First-principles data

rev-vdW-DF2 gives the (010) surface of GaAl4P2Sb3 (Cm) (8.3 Å film) an electron affinity of 4.30 eV.
SCAN+rVV10 gives a 2D sheet of MnS<sub>2</sub> (P-3m1, #164) (N = 2 layers) an electron affinity of 5.55 eV.